Relaxed structures from a DFT study of Ir(CH2CHCHCH2) adsorbed on Ir(100)

They can include metastable forms and reference structures, such as a clean host or a free molecule. Learned potentials proposed many of the starting structures, and made any amorphous part.

A slab (C4H6Ir81), relaxed in rev-vdW-DF2 with the first 48 atoms held:
91
Lattice="10.9144 0 0 0 10.9144 0 0 0 25" pbc="T T F"
Ir 0 0 6
Ir 2.729 0 6
Ir 5.457 0 6
Ir 8.186 0 6
Ir 0 2.729 6
Ir 2.729 2.729 6
Ir 5.457 2.729 6
Ir 8.186 2.729 6
Ir 0 5.457 6
Ir 2.729 5.457 6
Ir 5.457 5.457 6
Ir 8.186 5.457 6
Ir 0 8.186 6
Ir 2.729 8.186 6
Ir 5.457 8.186 6
Ir 8.186 8.186 6
Ir 1.364 1.364 7.929
Ir 4.093 1.364 7.929
Ir 6.822 1.364 7.929
Ir 9.55 1.364 7.929
Ir 1.364 4.093 7.929
Ir 4.093 4.093 7.929
Ir 6.822 4.093 7.929
Ir 9.55 4.093 7.929
Ir 1.364 6.822 7.929
Ir 4.093 6.822 7.929
Ir 6.822 6.822 7.929
Ir 9.55 6.822 7.929
Ir 1.364 9.55 7.929
Ir 4.093 9.55 7.929
Ir 6.822 9.55 7.929
Ir 9.55 9.55 7.929
Ir 0 0 9.859
Ir 2.729 0 9.859
Ir 5.457 0 9.859
Ir 8.186 0 9.859
Ir 0 2.729 9.859
Ir 2.729 2.729 9.859
Ir 5.457 2.729 9.859
Ir 8.186 2.729 9.859
Ir 0 5.457 9.859
Ir 2.729 5.457 9.859
Ir 5.457 5.457 9.859
Ir 8.186 5.457 9.859
Ir 0 8.186 9.859
Ir 2.729 8.186 9.859
Ir 5.457 8.186 9.859
Ir 8.186 8.186 9.859
Ir 1.362 1.365 11.808
Ir 4.1 1.372 11.816
Ir 6.824 1.364 11.817
Ir 9.554 1.356 11.802
Ir 1.361 4.095 11.831
Ir 4.095 4.097 11.839
Ir 6.82 4.099 11.835
Ir 9.548 4.09 11.82
Ir 1.361 6.82 11.821
Ir 4.096 6.815 11.835
Ir 6.811 6.812 11.842
Ir 9.544 6.821 11.818
Ir 9.551 9.548 11.806
Ir 1.359 9.552 11.804
Ir 4.091 9.555 11.799
Ir 6.827 9.55 11.813
Ir 2.727 0.001 13.632
Ir 0.002 2.716 13.635
Ir 2.723 2.706 13.633
Ir 10.897 5.46 13.639
Ir 0.001 8.191 13.635
Ir 2.718 8.217 13.624
Ir 5.449 8.222 13.633
Ir 8.189 8.187 13.633
Ir 0.005 10.909 13.633
Ir 5.453 10.911 13.633
Ir 8.194 10.909 13.631
Ir 5.449 2.696 13.687
Ir 8.216 2.664 13.705
Ir 2.706 5.466 13.681
Ir 8.208 5.491 13.705
Ir 5.365 5.521 13.813
Ir 6.95 4.097 15.347
C 3.061 5.58 15.768
C 4.54 5.63 15.891
H 2.559 6.49 16.125
H 2.607 4.682 16.212
H 4.938 6.613 16.184
C 5.215 4.493 16.55
H 4.614 3.582 16.657
C 6.424 4.611 17.317
H 6.828 5.603 17.548
H 6.661 3.837 18.052

A slab (C4H6Ir81), relaxed in rev-vdW-DF2 with the first 48 atoms held:
91
Lattice="10.9144 0 0 0 10.9144 0 0 0 25" pbc="T T F"
Ir 0 0 6
Ir 2.729 0 6
Ir 5.457 0 6
Ir 8.186 0 6
Ir 0 2.729 6
Ir 2.729 2.729 6
Ir 5.457 2.729 6
Ir 8.186 2.729 6
Ir 0 5.457 6
Ir 2.729 5.457 6
Ir 5.457 5.457 6
Ir 8.186 5.457 6
Ir 0 8.186 6
Ir 2.729 8.186 6
Ir 5.457 8.186 6
Ir 8.186 8.186 6
Ir 1.364 1.364 7.929
Ir 4.093 1.364 7.929
Ir 6.822 1.364 7.929
Ir 9.55 1.364 7.929
Ir 1.364 4.093 7.929
Ir 4.093 4.093 7.929
Ir 6.822 4.093 7.929
Ir 9.55 4.093 7.929
Ir 1.364 6.822 7.929
Ir 4.093 6.822 7.929
Ir 6.822 6.822 7.929
Ir 9.55 6.822 7.929
Ir 1.364 9.55 7.929
Ir 4.093 9.55 7.929
Ir 6.822 9.55 7.929
Ir 9.55 9.55 7.929
Ir 0 0 9.859
Ir 2.729 0 9.859
Ir 5.457 0 9.859
Ir 8.186 0 9.859
Ir 0 2.729 9.859
Ir 2.729 2.729 9.859
Ir 5.457 2.729 9.859
Ir 8.186 2.729 9.859
Ir 0 5.457 9.859
Ir 2.729 5.457 9.859
Ir 5.457 5.457 9.859
Ir 8.186 5.457 9.859
Ir 0 8.186 9.859
Ir 2.729 8.186 9.859
Ir 5.457 8.186 9.859
Ir 8.186 8.186 9.859
Ir 1.368 1.366 11.824
Ir 4.094 1.373 11.821
Ir 6.817 1.361 11.835
Ir 9.55 1.356 11.811
Ir 1.37 4.092 11.806
Ir 4.104 4.106 11.821
Ir 6.829 4.096 11.817
Ir 9.563 4.081 11.79
Ir 1.359 6.818 11.807
Ir 4.103 6.825 11.83
Ir 6.826 6.823 11.824
Ir 9.55 6.813 11.81
Ir 4.086 9.549 11.813
Ir 6.813 9.547 11.84
Ir 9.539 9.543 11.821
Ir 1.355 9.565 11.811
Ir 10.907 0.003 13.642
Ir 0.001 2.727 13.632
Ir 8.199 2.723 13.634
Ir 2.728 2.751 13.63
Ir 5.46 2.754 13.643
Ir 0.005 5.445 13.631
Ir 2.73 5.457 13.635
Ir 2.677 8.178 13.613
Ir 10.908 8.185 13.628
Ir 8.2 10.911 13.643
Ir 2.729 0.019 13.693
Ir 5.486 5.445 13.718
Ir 8.237 5.401 13.687
Ir 8.233 8.167 13.707
Ir 5.429 10.911 13.683
Ir 5.309 8.271 13.812
Ir 6.802 6.952 15.324
C 3.391 0.022 15.731
C 4.794 10.421 15.721
C 4.918 8.942 15.876
H 3.324 1.058 16.088
H 3.945 8.462 16.07
H 5.528 0.089 16.3
H 2.672 10.29 16.258
C 6.014 8.313 16.675
H 6.824 9.006 16.959
H 5.649 7.745 17.547

A slab (C4H6Ir81), relaxed in rev-vdW-DF2 with the first 48 atoms held:
91
Lattice="10.9144 0 0 0 10.9144 0 0 0 25" pbc="T T F"
Ir 0 0 6
Ir 2.729 0 6
Ir 5.457 0 6
Ir 8.186 0 6
Ir 0 2.729 6
Ir 2.729 2.729 6
Ir 5.457 2.729 6
Ir 8.186 2.729 6
Ir 0 5.457 6
Ir 2.729 5.457 6
Ir 5.457 5.457 6
Ir 8.186 5.457 6
Ir 0 8.186 6
Ir 2.729 8.186 6
Ir 5.457 8.186 6
Ir 8.186 8.186 6
Ir 1.364 1.364 7.929
Ir 4.093 1.364 7.929
Ir 6.822 1.364 7.929
Ir 9.55 1.364 7.929
Ir 1.364 4.093 7.929
Ir 4.093 4.093 7.929
Ir 6.822 4.093 7.929
Ir 9.55 4.093 7.929
Ir 1.364 6.822 7.929
Ir 4.093 6.822 7.929
Ir 6.822 6.822 7.929
Ir 9.55 6.822 7.929
Ir 1.364 9.55 7.929
Ir 4.093 9.55 7.929
Ir 6.822 9.55 7.929
Ir 9.55 9.55 7.929
Ir 0 0 9.859
Ir 2.729 0 9.859
Ir 5.457 0 9.859
Ir 8.186 0 9.859
Ir 0 2.729 9.859
Ir 2.729 2.729 9.859
Ir 5.457 2.729 9.859
Ir 8.186 2.729 9.859
Ir 0 5.457 9.859
Ir 2.729 5.457 9.859
Ir 5.457 5.457 9.859
Ir 8.186 5.457 9.859
Ir 0 8.186 9.859
Ir 2.729 8.186 9.859
Ir 5.457 8.186 9.859
Ir 8.186 8.186 9.859
Ir 1.371 1.371 11.842
Ir 4.09 1.362 11.829
Ir 6.823 1.366 11.827
Ir 9.556 1.369 11.836
Ir 1.364 4.091 11.832
Ir 4.088 4.088 11.832
Ir 6.816 4.085 11.826
Ir 9.551 4.088 11.827
Ir 1.36 6.83 11.796
Ir 4.1 6.829 11.809
Ir 6.821 6.82 11.811
Ir 9.543 6.822 11.803
Ir 6.831 9.542 11.799
Ir 1.368 9.556 11.812
Ir 4.101 9.552 11.812
Ir 9.553 9.551 11.807
Ir 2.73 5.514 13.619
Ir 5.464 5.463 13.637
Ir 8.185 5.46 13.636
Ir 10.901 5.49 13.626
Ir 2.726 8.189 13.627
Ir 5.467 8.185 13.635
Ir 8.191 8.181 13.633
Ir 10.91 8.18 13.632
Ir 0.001 10.893 13.629
Ir 8.185 10.902 13.633
Ir 0.004 2.736 13.708
Ir 5.47 2.734 13.695
Ir 8.177 2.731 13.652
Ir 2.711 10.869 13.699
Ir 5.511 10.895 13.703
Ir 2.687 2.84 13.778
Ir 4.003 1.223 15.364
C 0.622 2.746 15.768
C 1.993 3.331 15.804
H 1.97 4.433 15.849
H 0.572 1.711 16.13
H 10.781 3.374 16.265
C 3.12 2.786 16.594
H 3.893 3.526 16.831
C 3.167 1.527 17.274
H 2.267 0.911 17.37
H 3.892 1.4 18.084

A slab (C4H6Ir81), relaxed in rev-vdW-DF2 with the first 48 atoms held:
91
Lattice="10.9144 0 0 0 10.9144 0 0 0 25" pbc="T T F"
Ir 0 0 6
Ir 2.729 0 6
Ir 5.457 0 6
Ir 8.186 0 6
Ir 0 2.729 6
Ir 2.729 2.729 6
Ir 5.457 2.729 6
Ir 8.186 2.729 6
Ir 0 5.457 6
Ir 2.729 5.457 6
Ir 5.457 5.457 6
Ir 8.186 5.457 6
Ir 0 8.186 6
Ir 2.729 8.186 6
Ir 5.457 8.186 6
Ir 8.186 8.186 6
Ir 1.364 1.364 7.929
Ir 4.093 1.364 7.929
Ir 6.822 1.364 7.929
Ir 9.55 1.364 7.929
Ir 1.364 4.093 7.929
Ir 4.093 4.093 7.929
Ir 6.822 4.093 7.929
Ir 9.55 4.093 7.929
Ir 1.364 6.822 7.929
Ir 4.093 6.822 7.929
Ir 6.822 6.822 7.929
Ir 9.55 6.822 7.929
Ir 1.364 9.55 7.929
Ir 4.093 9.55 7.929
Ir 6.822 9.55 7.929
Ir 9.55 9.55 7.929
Ir 0 0 9.859
Ir 2.729 0 9.859
Ir 5.457 0 9.859
Ir 8.186 0 9.859
Ir 0 2.729 9.859
Ir 2.729 2.729 9.859
Ir 5.457 2.729 9.859
Ir 8.186 2.729 9.859
Ir 0 5.457 9.859
Ir 2.729 5.457 9.859
Ir 5.457 5.457 9.859
Ir 8.186 5.457 9.859
Ir 0 8.186 9.859
Ir 2.729 8.186 9.859
Ir 5.457 8.186 9.859
Ir 8.186 8.186 9.859
Ir 1.363 1.371 11.827
Ir 4.1 1.373 11.838
Ir 6.812 1.366 11.825
Ir 9.552 1.357 11.81
Ir 1.365 4.098 11.83
Ir 4.096 4.088 11.838
Ir 6.813 4.085 11.828
Ir 9.552 4.096 11.811
Ir 1.371 6.83 11.81
Ir 4.094 6.82 11.811
Ir 6.83 6.815 11.817
Ir 9.56 6.826 11.818
Ir 6.818 9.545 11.802
Ir 9.559 9.544 11.814
Ir 1.365 9.553 11.814
Ir 4.09 9.553 11.812
Ir 2.72 2.727 13.648
Ir 8.185 2.666 13.645
Ir 2.728 5.468 13.642
Ir 5.456 5.484 13.633
Ir 0.009 8.184 13.639
Ir 2.733 8.19 13.638
Ir 5.456 8.188 13.634
Ir 8.182 8.195 13.635
Ir 0.001 10.911 13.638
Ir 2.73 10.91 13.641
Ir 5.459 10.89 13.636
Ir 8.18 10.896 13.629
Ir 0.007 2.715 13.7
Ir 5.471 2.721 13.738
Ir 0.01 5.467 13.716
Ir 8.167 5.492 13.683
Ir 9.471 4.111 15.353
C 5.624 2.684 15.942
H 5.773 1.628 16.198
H 4.615 3.046 16.181
C 6.667 3.563 16.385
H 6.442 4.637 16.413
H 8.141 2.078 16.839
C 7.945 3.155 16.812
C 8.957 4.052 17.352
H 8.642 5.054 17.673
H 9.732 3.607 17.985

A slab (C4H6Ir81), relaxed in rev-vdW-DF2 with the first 48 atoms held:
91
Lattice="10.9144 0 0 0 10.9144 0 0 0 25" pbc="T T F"
Ir 0 0 6
Ir 2.729 0 6
Ir 5.457 0 6
Ir 8.186 0 6
Ir 0 2.729 6
Ir 2.729 2.729 6
Ir 5.457 2.729 6
Ir 8.186 2.729 6
Ir 0 5.457 6
Ir 2.729 5.457 6
Ir 5.457 5.457 6
Ir 8.186 5.457 6
Ir 0 8.186 6
Ir 2.729 8.186 6
Ir 5.457 8.186 6
Ir 8.186 8.186 6
Ir 1.364 1.364 7.929
Ir 4.093 1.364 7.929
Ir 6.822 1.364 7.929
Ir 9.55 1.364 7.929
Ir 1.364 4.093 7.929
Ir 4.093 4.093 7.929
Ir 6.822 4.093 7.929
Ir 9.55 4.093 7.929
Ir 1.364 6.822 7.929
Ir 4.093 6.822 7.929
Ir 6.822 6.822 7.929
Ir 9.55 6.822 7.929
Ir 1.364 9.55 7.929
Ir 4.093 9.55 7.929
Ir 6.822 9.55 7.929
Ir 9.55 9.55 7.929
Ir 0 0 9.859
Ir 2.729 0 9.859
Ir 5.457 0 9.859
Ir 8.186 0 9.859
Ir 0 2.729 9.859
Ir 2.729 2.729 9.859
Ir 5.457 2.729 9.859
Ir 8.186 2.729 9.859
Ir 0 5.457 9.859
Ir 2.729 5.457 9.859
Ir 5.457 5.457 9.859
Ir 8.186 5.457 9.859
Ir 0 8.186 9.859
Ir 2.729 8.186 9.859
Ir 5.457 8.186 9.859
Ir 8.186 8.186 9.859
Ir 1.372 1.368 11.829
Ir 4.098 1.374 11.831
Ir 6.816 1.377 11.827
Ir 9.56 1.368 11.817
Ir 1.367 4.09 11.825
Ir 6.826 4.095 11.829
Ir 9.555 4.095 11.812
Ir 1.356 6.826 11.806
Ir 4.084 6.802 11.826
Ir 6.809 6.81 11.815
Ir 9.539 6.838 11.784
Ir 1.358 9.547 11.807
Ir 4.1 9.539 11.794
Ir 6.826 9.549 11.804
Ir 9.549 9.557 11.807
Ir 4.09 4.086 11.851
Ir 10.912 0.001 13.635
Ir 8.226 2.726 13.634
Ir 8.201 5.474 13.626
Ir 2.727 8.184 13.628
Ir 5.46 8.191 13.632
Ir 8.182 8.191 13.631
Ir 10.9 8.193 13.628
Ir 2.733 10.861 13.619
Ir 5.471 10.873 13.625
Ir 8.188 10.912 13.635
Ir 10.902 2.741 13.711
Ir 2.689 5.506 13.701
Ir 5.463 5.5 13.67
Ir 10.853 5.517 13.687
Ir 2.812 2.568 13.844
Ir 5.492 2.682 13.751
Ir 1.444 4.073 15.309
C 5.505 3.904 15.673
C 4.941 2.584 15.822
H 4.821 4.762 15.811
C 3.478 2.332 15.943
H 6.515 4.063 16.049
H 3.267 1.268 16.119
H 5.587 1.826 16.282
C 2.621 3.24 16.776
H 3.164 4.042 17.302
H 1.955 2.695 17.466
